Calculated properties

Experiment gives C (Fd-3m) a zone-centre LO phonon of 39.9 THz (diamond, 300 K, TO and LO degenerate at zone centre, Raman spectroscopy). We ran optB86b-vdW on C (Fd-3m) (remark: the same as without the splitting, since it has no polar mode) and found that its maximum Gamma-point phonon wavenumber with the LO-TO correction is 1295 cm^-1.